As measured, Mg2Pb (Fm-3m) has a Debye temperature of 244 K. MACE-MPA-0 (machine-learned potential) predicts that Mg2Pb (Fm-3m, No. 225) has an aggregate compressional wave velocity VP of 3.159 km s⁻¹, a vt (polycrystal) of 1.652 km s⁻¹ and a θD from the mean sound velocity of 182.2 K.